## OH-terminated monoclinic HfO2(-111) (2.3 terminal and 2.3 bridging OH nm⁻²), reaction O-H* + Hf(NMe2)4 → O-Hf(NMe2)3* + HNMe2 (Hf(NMe2)4 = tetrakis(dimethylamido)hafnium) at a full inhibitor layer of aniline (bound by aniline + OH* → C6H6N* + H2O; 4.6 per nm²), less one molecule per cell,, supercell area of 1.31 nm²
ωB97M-V//r2SCAN+rVV10 results
remark: not checked against measurements
reaction energy from the separated reactants to the separated products: 1.29 eV

## disordered RuO2 layer on Ru(0001), with 3.8 OH per nm² (a model of ruthenium's native oxide), carrying the product of O-H* + RuO4 → O-RuO3(OH)*, reaction RuO3(OH)* + H2 → (RuO3(OH)·H2)* (with its H-H bond parted), 1.57 nm² cell
RPBE//r2SCAN+rVV10 results
remark: not checked against measurements; its electronic state is in doubt; one patch of a glass that a learned potential made; the reference surface relaxed to a lower form; the surface rearranged as it relaxed
activation energy from the adsorbed state: 0.78 eV
transition-state energy referenced to the reactants at infinite separation: 1.17 eV
reaction energy to the adsorbed products, relative to the separated reactants: -1.35 eV

## amorphous SiO2 with 4.1 OH per 100 Å² of surface, reaction O-H* + Ru(EtCp)2 → O-Ru(EtCp)* + EtCpH (Ru(EtCp)2 = bis(ethylcyclopentadienyl)ruthenium) at a full inhibitor layer of phenol (bound by phenol + OH* → C6H5O* + H2O; 4.1 per nm²), less one molecule per cell,, in-plane cell area 1.45 nm², pressure of the gas 10 Pa
transition-state theory on ωB97M-V//r2SCAN+rVV10 results
remark: not checked against measurements; from a constrained structure, not a true saddle; one patch of a glass that a learned potential made; the final products' energy is unknown; the slab has a lower form; with estimated vibrations
log10 of net reaction events per site per second at 150 °C, disregarding competing reactions: -66.8
log10 of net reaction events per site per second at 250 °C, disregarding competing reactions: -54.7
log10 of net reaction events per site per second at 350 °C, disregarding competing reactions: -46.4

## clean (100) surface of TiN, reaction [C4H9S]* + TiI4 → I* + [C4H9S]TiI3* at a full inhibitor layer of butanethiol (bound by BuSH → C4H9S* + ½ H2; 5.6 per nm²), less one molecule per cell,, in-plane cell area 1.78 nm², pressure of the gas 10 Pa
transition-state theory on r2SCAN+rVV10 results
remark: not checked against measurements; from a constrained structure, not a true saddle; the reference layer relaxed to a lower form; the top is only an upper limit; the top may be a constrained point on the way into the layer; the top of the way in, as none of the reaction's own was located; with estimated vibrations
lg(A/s⁻¹) for the forward reaction of the adsorbed reactant, T = 400 °C: 12.3
log10[k(400 °C)/s⁻¹] for the adsorbed precursor state reacting: -3.9

## 0.25 ML O(hcp)/Ru(0001) in the (2×2) phase, reaction Hf(NMe2)4 → C8H23HfN4* + H* (by C-H scission, on the surface's metal atoms; Hf(NMe2)4 = tetrakis(dimethylamido)hafnium) at a full inhibitor layer of (dimethylamino)trimethylsilane (bound by SiMe3(NMe2) → SiC3H9* + C2H6N*; 1.1 per nm²), supercell area of 1.76 nm²
optB88-vdW//r2SCAN+rVV10 results
remark: not checked against measurements; the inhibitors move aside, over an unknown barrier
transition-state energy referenced to the reactants at infinite separation: -0.07 eV
activation energy from the adsorbed state: 1.10 eV
ETS(inhibited) − ETS(uninhibited), each at its best site: 1.99 eV
reaction energy to the adsorbed products, relative to the separated reactants: -1.15 eV

## amorphous Si3N4 with 4.3×10¹⁴ cm⁻² NH2 and 4.3×10¹⁴ cm⁻² NH, reaction N-H* + Ru(EtCp)2 → N-Ru(EtCp)* + EtCpH (Ru(EtCp)2 = bis(ethylcyclopentadienyl)ruthenium) at a full inhibitor layer of 1,2-ethanedithiol (bound by ethanedithiol + NH2* → C2H5S2* + NH3; 3.4 per nm²), in-plane cell area 1.16 nm², pressure of the gas 10 Pa
transition-state theory on HSE06-D3(BJ)//r2SCAN+rVV10 results
remark: not checked against measurements; an unconfirmed saddle; crowded by its periodic images; its edge-sharing tetrahedra may be unusually reactive; one patch of a glass that a learned potential made; the reference layer relaxed to a lower form; the separated products may be too high; the slab has a lower form; with estimated vibrations
log10 of net reaction events per site per second at 150 °C, disregarding competing reactions: -35.5
log10 of net reaction events per site per second at 250 °C, disregarding competing reactions: -29.0
log10 of net reaction events per site per second at 350 °C, disregarding competing reactions: -24.5

## bare cubic TaN(100), distorted, (2,4-dimethylpentadienyl)(ethylcyclopentadienyl)ruthenium adsorbed, supercell area of 1.54 nm²
r2SCAN+rVV10 results
remark: crowded by its periodic images; its electronic state is in doubt; the adsorbed molecule has a nearly broken bond; the ideal slab's distortion is peculiar to this cell
shift in the slab cell's dipole moment caused by adsorption (positive end towards vacuum counted as positive): 0.15 e Å
ΔΦ: -0.15 eV
zero-point vibrational energy correction to E_ads: -0.15 eV
harmonic entropy change of adsorption, ΔS_ads(250 °C, 1 bar): -234 J/(mol K)

## clean (111) facet of Cu, reaction [C4H9S]* + Ru(PhEt)(Et-chd) → [C4H9S]Ru(PhEt)* + Et-chd (Ru(PhEt)(Et-chd) = (1-ethyl-1,4-cyclohexadiene)(ethylbenzene)ruthenium) at a full inhibitor layer of butanethiol (bound by BuSH → C4H9S* + ½ H2; 6.1 per nm²), in-plane cell area 1.48 nm², pressure of the gas 10 Pa
transition-state theory on rev-vdW-DF2//r2SCAN+rVV10 results
remark: not checked against measurements; from a constrained structure, not a true saddle; its electronic state is in doubt; the final products' energy is unknown; with estimated vibrations
log10 of net reaction events per site per second at 150 °C, disregarding competing reactions: -88.3
log10 of net reaction events per site per second at 250 °C, disregarding competing reactions: -71.3
log10 of net reaction events per site per second at 350 °C, disregarding competing reactions: -59.7